* tetragonal Nb6MoZn (space group #139): r2SCAN NN Nb–Mo separation 2.81 Å, NN Nb–Zn separation 2.81 Å, nearest-neighbour spacing d(Nb–Nb) 2.83 Å
* rhombohedral Ba8NSe3S3 (space group #166): r2SCAN+rVV10 NN Ba–N separation 2.89 Å, NN Ba–S separation 3.18 Å, NN Ba–Se separation 3.25 Å
* hexagonal Sc3CoRu2Ga3 (space group #189): r2SCAN NN Co–Ga separation 2.49 Å, NN Ru–Ga separation 2.65 Å, NN Sc–Ru separation 2.74 Å
* orthorhombic AgAu5Zn6 (space group #65): r2SCAN NN Au–Zn separation 2.68 Å, NN Ag–Zn separation 2.74 Å
* rhombohedral PuTa6Cl18 (space group #148): r2SCAN+U NN Ta–Cl separation 2.44 Å, NN Pu–Cl separation 2.74 Å
* monoclinic Ac2MgNpS6 (space group #14): r2SCAN+rVV10 NN Mg–S separation 2.54 Å, NN Np–S separation 2.65 Å, NN Ac–S separation 2.98 Å
* SrAu2Ga5 (space group C2/m): r2SCAN NN Au–Ga separation 2.57 Å, NN Sr–Au separation 3.29 Å
* tetragonal Ti2WP2 (space group #127): r2SCAN NN W–P separation 2.47 Å, NN Ti–P separation 2.50 Å
* trigonal KSrSmBr6 (space group #163): r2SCAN+rVV10 NN Sm–Br separation 2.86 Å, NN Sr–Br separation 3.03 Å, NN K–Br separation 3.25 Å
* Ti2Ni2IrPdAl2 (space group P-4m2): r2SCAN NN Ti–Ir separation 2.59 Å, NN Ti–Ni separation 2.59 Å, NN Ni–Al separation 2.60 Å, NN Pd–Al separation 2.60 Å
* Sr2Pt6GaB (space group R-3m): r2SCAN NN Pt–B separation 2.11 Å, NN Pt–Ga separation 2.57 Å, NN Sr–Pt separation 3.12 Å
* orthorhombic La6Pd2Au (space group #71): r2SCAN nearest-neighbour spacing d(Pd–Pd) 2.85 Å, NN La–Pd separation 2.87 Å, NN La–Au separation 3.19 Å
* orthorhombic V4Mn3Ru (space group #47): r2SCAN NN V–Mn separation 2.58 Å, NN V–Ru separation 2.59 Å
* monoclinic Zr2RhGa3 (space group #8): r2SCAN NN Rh–Ga separation 2.46 Å, nearest-neighbour spacing d(Ga–Ga) 2.52 Å, NN Zr–Ga separation 2.90 Å
* monoclinic Na4Pd3RhO8 (space group #12): r2SCAN NN Pd–O separation 2.01 Å, NN Rh–O separation 2.01 Å, NN Na–O separation 2.26 Å
* Cu2Mg3(AsO4)3 (space group C2/c): r2SCAN+U NN As–O separation 1.68 Å, NN Cu–O separation 1.88 Å, NN Mg–O separation 2.04 Å